Simulation summary

| formula | symmetry | case | method | remark | result |
|---|---|---|---|---|---|
| gallium(III) antimonide | F-43m, cubic | antimony vacancy at a coherent twin boundary with (111) as the twin plane, rotation twin, q = +1 | r²SCAN | not checked against measurements | segregation energy (on the site nearest the fault plane, negative if bound, from the side of the polar fault on which the guest's energy is lower) -0.047 eV |
| methylated a-SiO2 slab modeling SiOCH, bearing 2.8 Si-CH3 groups and 1.4 OH groups per nm² | - | reaction O-H* + Ru(tmm)(CO)3 → O-Ru(CO)3(tmm·H)* (Ru(tmm)(CO)3 = tricarbonyl(trimethylenemethane)ruthenium) at a full inhibitor layer of (dimethylamino)dimethyl(octyl)silane (bound by SiMe2(nOct)(NMe2) + H* → SiC10H23* + C2H7N; 0.7 per nm²), surface cell area 1.45 nm² | HSE06-D3(BJ)//r2SCAN+rVV10 | not checked against measurements; one patch of a glass that a learned potential made; the slab may have a lower form | transition-state energy (relative to the separated reactants) 2.25 eV; activation barrier (from the adsorbed state) 2.83 eV; shift of the transition-state energy by the inhibitor (inhibited less uninhibited surface, each at its best site) 1.81 eV; reaction energy (from the separated reactants to the adsorbed products) 1.41 eV |
| rutile cell of 8 TiO2 formula units with 2 Ti replaced with Sc and 1 O atom removed | - | coherent epitaxial (101) film on RuO2, most stable of the arrangements tested, P1 structure | GGA-PBEsol | not checked against measurements | lowest zone-center optical phonon (23-atom cell, no LO-TO splitting) 81 cm-1; highest zone-center optical phonon (23-atom cell, no LO-TO splitting) 846 cm-1 |
| 3C-carborundum | - | N_i center, 3C polytype, charge +2, spin 1/2, about C2v symmetry, nucleus: Si with 3 C at 1.83 to 1.86 Å and 1 N at 1.85 Å, 1.85 Å from the atom with the most spin, mean of 2 alike | HSE | the isotropic part lacks core polarization | principal ²⁹Si hyperfine value (smallest in size) 10.1 MHz; principal ²⁹Si hyperfine value (middle in size) 10.6 MHz; principal ²⁹Si hyperfine value (largest in size) 10.9 MHz |
| dissociative (e,2e) reaction of gas-phase SbH2Cl leading to neutral SbH2 and the Cl⁺ ion | - | - | PBE0-D3(BJ)//ωB97X-D3(BJ) | not checked against measurements | thermochemical threshold energy at 0 K 16.18 eV |
| fluorinated monoclinic ZrO2(-111), with 18.0 F per nm² | - | ligand transfer F* + Ga(NMe2)3 → NMe2* + GaF(NMe2)2, which hands NMe2 to a top Zr atom (originally bonded to 5 F and 3 O), 1.33 nm² cell | ωB97M-V//r2SCAN+rVV10 | not checked against measurements; the starting site has a lower form; the surface is metastable, as it has a lower form | reaction energy (from the separated reactants to the separated products, in the surface's lowest form found) 0.29 eV |
| surface decomposition of SiH2Cl2* to SiH2Cl* + Cl* on the Si termination of NiSi2(111) | - | - | rev-vdW-DF2 | this method missed its lab check | activation barrier from the adsorbed reactant 0.58 eV; energy of the transition state relative to the gas-phase reactant 0.22 eV |
| B at the Σ11 (113)[1-10] symmetric tilt grain boundary in fcc Cu | - | interstitial, 3.14 solute atoms per nm² | r²SCAN | - | shortest B-Cu distance 2.01 Å; Bader charge of the B solute -0.32 e; expansion normal to the boundary, relative to the clean one 0.08 Å |
| nickel monosilicide | Pnma, orthorhombic | Pd_Si center | RPBE | not checked against measurements | formation energy relative to that of Pd's most stable site (extreme Ni-rich limit, where a native defect costs no energy) 0.00 eV; formation energy relative to that of Pd's most stable site (extreme Si-rich limit, where a native defect costs no energy) 3.48 eV; formation energy relative to that of Pd's most stable site (chemical potentials midway between their two extremes) 1.61 eV |
| Si(100) 2×1 with both atoms of every dimer bearing one H | - | etch step (*Si)2Si(OH)2 + H2O2(g) → (*Si)Si(OH)3 + *Si(OH) (H2O2 breaking the Si-Si back bond; once the site has reacted with 1 H2O), 1.18 nm² supercell | rev-vdW-DF2//r2SCAN+rVV10 | not checked against measurements | reaction energy (from the separated reactants to the product) -4.60 eV |
| bare amorphous InGaZnO4 | - | surface O atom (bonded to 3 Zn, and to N of the adsorbate; 1.7 Å below the adsorbate-free surface's top heavy atom) beside reacted NF3 (split into NO (with O from the slab, on O), F (on In and Zn) and 2 × F (on Ga)), coverage 0.86 per nm² | PBEsol ΔSCF on r2SCAN+rVV10 geometries | its lab check passed, but had no case like this; one small patch, and a learned potential made the glass; other products may be lower; less sure, as electrons probably drifted into a level that the hole pulls down | core-level O 1s binding energy (from the vacuum level of the adsorbate-free surface, calibrated to one measured line) 537.73 eV; core-level O 1s binding-energy shift (relative to the substrate's own line) 1.65 eV |
| amorphous In-Zn oxide (In:Zn = 2:1) | - | Zn atom (bonded to 5 O at 1.92 to 2.11 Å), defect-free, quenched sample 1 | LAK on r2SCAN geometries | such values missed their lab check; a learned potential made the glass | quadrupole coupling C_Q of ⁶⁷Zn -5.5 MHz |
| amorphous indium gallium zinc oxide (In:Ga:Zn = 1:3:2 in atomic ratio) with interstitial fluorine | - | site where it relaxes to a fluoride ion in the -1 charge state, F coordinated to Ga (1.98 Å) and In (2.37 Å), Fermi level at the CBM, relative to ½F2 | HSE | a learned potential made the glass; not checked against measurements; one site in one model | formation energy (charge -1) -2.94 eV |
| dissociation of adsorbed TiCl2 into adsorbed TiCl and an adsorbed Cl atom on Al-terminated γ-TiAl(110) | - | - | rev-vdW-DF2 | - | Ti-Cl distance in the transition state (breaking bond) 3.34 Å; magnitude of the transition state's imaginary frequency (rigid slab) 60 cm-1; net Bader charge on the adsorbate in the transition state -0.85 e; zero-point correction to the forward barrier -0.01 eV |
| bare Ir(111) | - | C atom (bonded to H, 2 C and Mg; one of 4 alike) of intact adsorbed MgCp2, coverage 0.98 per nm² | r2SCAN on r2SCAN+rVV10 geometries | partly dissociated, with a bond stretched by over 18%; a charge-transfer final state, so the main line may lie higher | Bader charge of C (with the core hole, counting its charge) -1.29 e; adsorbate's gain of Bader electrons with the core hole (which overstates the charge transfer) 0.70 |
| AsGeSe | Pnna, orthorhombic | Sb_Se center | DD-RSH-CAM | this method missed its lab check | highest stable charge 1 e; lowest stable charge -1 e |
| H/Si(001)-(2×1), H-covered everywhere but the reaction site | - | reaction SnH3* + H* → SnH2* + H2(g) (elimination from an adsorbed fragment; the group's H leaves with the other site's H) at neighbouring atoms of two dimers in one row (Ge-SnH3 and Ge-H), 2.36 nm² supercell | transition-state theory on r2SCAN+rVV10 | not checked against measurements; a spin crossing wasn't calculated | log10 of the rate constant of crossing the barrier in s⁻¹ (400 °C) 1.0; log10 of the rate constant of crossing the barrier in s⁻¹ (600 °C) 4.0; log10 of the rate constant of crossing the barrier in s⁻¹ (800 °C) 5.9; log10 of the rate constant of crossing the barrier in s⁻¹ (1000 °C) 7.2 |
| TiI4 on the Si-terminated C49-TiSi2(021) surface (a < c < b) | - | - | detailed balance with unit sticking on rev-vdW-DF2 | this method missed its lab check on binding energies; the surface itself rearranges | log10 of the desorption rate constant in s⁻¹ (200 °C) -2.6; log10 of the desorption rate constant in s⁻¹ (300 °C) 1.0; log10 of the desorption rate constant in s⁻¹ (400 °C) 3.4 |
| NbOI2-type NbOCl2 monolayer | - | ε_biaxial = +4%, optimised from a polar initial guess | r²SCAN | not checked against measurements | 2D stress along the metal-oxygen chain axis (positive if tensile) 3.12 N/m; 2D stress along the halogen-bridged axis (positive if tensile) 2.90 N/m |
| W substitutional at the S site of freestanding single-layer 2H-WS2 | - | - | HSE | such sites, shapes and spins missed their lab check | net spin moment (charge +1) 1 μB; net spin moment (charge 0) 2 μB; net spin moment (charge -1) 3 μB |
| carbon-doped oxide (SiCOH) with two CH3 for every three Si (amorphous Si27C18O45H54 model) | - | reaction Si-O + NH3 → Si-NH2 + H-O of one molecule with one Si-O bond, one site selected for low final-state energy, d(Si–O) = 1.63 Å, ∠Si–O–Si = 138°, attacked Si with 3 O and 1 C neighbors, leaving O with 2 Si | PBE0-D3(BJ) on r2SCAN+rVV10 geometries | the glass is a bond-switching model | calculated gap of the cell at Γ (before the molecule comes) 7.97 eV; calculated gap of the cell at Γ (with the molecule beside it, before it reacts) 7.00 eV; calculated gap of the cell at Γ (at the transition state) 6.76 eV; calculated gap of the cell at Γ (in the product) 7.28 eV |
| GeCl4 adsorption complex on clean Co(0001) | - | coverage 1.19 per nm², reacted: split into Ge (on Co) and 4 × Cl (on Co), 4 Ge-Cl bonds opened | r2SCAN+rVV10 | this method missed its lab check | reactive adsorption energy from the gas (negative if exothermic) -5.18 eV |
| gas-phase dissociative electron attachment e⁻ + SnCl4(PMe3) → SnCl3(PMe3) + Cl⁻ | - | - | ωB97M-V//ωB97X-D3(BJ) | not checked against measurements | thermochemical threshold energy at 0 K -0.20 eV |
| In2O3 in the amorphous state | - | O atom (bonded to 4 In at 2.12 to 2.47 Å), sample 3, generated by quenching, no defect introduced | HSE06 on r2SCAN geometries | such values missed their lab check; a learned potential made the glass | quadrupole coupling C_Q of ¹⁷O -2.52 MHz |
| reaction CoCp(CO)2* → Co(cyclo[CCHCHCHCH])(CO)2* + H* on Si-terminated CoSi2(111) | - | - | rev-vdW-DF2 | - | C-H distance in the transition state (breaking bond) 1.38 Å; magnitude of the transition state's imaginary frequency (rigid slab) 432 cm-1; net Bader charge on the adsorbate in the transition state -0.53 e; zero-point correction to the forward barrier -0.17 eV |
| gas-phase dissociative ionization e⁻ + NEtMe2 → CH2NMe2⁺ + CH3 + 2 e⁻ | - | parent molecule: ethyldimethylamine | ωB97M-V//ωB97X-D3(BJ) | - | thermochemical threshold energy at 0 K 8.91 eV |
| attack of HF2⁻, accompanied by NH4⁺, that cleaves the Ge–Si bond of GeH2(SiH3)-SiH3 (a molecular model of SiGe) in water | - | direct reaction with 1 M pre-associated etchant without forming an adduct, 3 extra explicit solvent waters | ωB97M-V/C-PCM//B3LYP-D4 | this method missed its lab check; ωB97M-V's barriers for Ge and SiGe are far above those from measured etch rates | Gibbs energy barrier at 25 °C (largest rise from the reactants or any minimum reached first) 171.2 kJ/mol; log10 of the Eyring rate per bond in s⁻¹ (25 °C, 1 mol/L of preassociated etchant) -17.2 |
| amorphous In-Ga-Zn oxide (In:Ga:Zn = 5:1:3) | - | O atom (bonded to 1 In and 3 Zn; 3.78 Å from the defect) at interstitial H (charge -1; as H on metal; nearest metals In at 1.8 Å, In at 2.3 Å, In at 2.4 Å, Zn at 2.7 Å and In at 3.4 Å) | r²SCAN | not checked against measurements; a learned potential made the glass; usually not the lowest form at this charge; includes a lasting rearrangement of the glass; without the cell's charged background, about 0.2 eV higher per unit of positive charge; with the core hole its sign may differ | initial-state O 1s binding-energy shift (relative to its element's mean in the defect-free film) 0.27 eV; initial-state O 1s binding-energy shift (relative to the same atom without the defect) 0.04 eV |
| gaseous GaMeCl2 | - | name: dichloro(methyl)gallium | binary-encounter-Bethe (BEB) theory on Hartree-Fock orbitals with an ωB97M-V threshold | not checked against measurements | total electron-impact ionization cross section at 12 eV 0.0904 Å²; total electron-impact ionization cross section at 15 eV 1.27 Å²; total electron-impact ionization cross section at 20 eV 4.09 Å²; total electron-impact ionization cross section at 30 eV 7.86 Å²; total electron-impact ionization cross section at 50 eV 11.0 Å²; total electron-impact ionization cross section at 70 eV 11.6 Å² |
| gas-phase dissociative ionization e⁻ + InBr3(NHMe2) → InBr3⁺ + HNMe2 + 2 e⁻ | - | - | B2GP-PLYP-D3(BJ)//ωB97X-D3(BJ) | not checked against measurements | thermochemical threshold energy at 0 K 11.64 eV |
| amorphous SiBCN with 8 at.% H (Si28B24N54C8H10 model) | - | one CH4 molecule, one simulation cell's bottleneck, Si4B3N7 ring, centered 1.54 Å from the closest atom of the pristine glass, closest contact H···B = 1.56 Å | r2SCAN on r2SCAN+rVV10 geometries | not checked against measurements; the glass is a bond-switching model; for the intact gas, which may also react with the glass; counted from a lower form of the glass | barrier to diffusion (highest point of the easiest path through the glass, relative to the lowest site) 4.98 eV |
| 3C-SiC:Sb (F-43m, [Sb] = 3.0×10²¹ cm⁻³, 6.25% of Si sites) | - | non-SOC calculation, ordered array of neutral impurities, host at its undoped r2SCAN lattice constants | TASK on r2SCAN geometries | not checked against measurements | mean energy of the Sb s level in the conduction band (above the valence band edge) 5.20 eV; bottom of the Sb s level in the conduction band (above the valence band edge) 4.67 eV; top of the Sb s level in the conduction band (above the valence band edge) 5.43 eV; filling of the Sb s level in the conduction band 0.0 %; share on Sb of the Sb s level in the conduction band 34 % |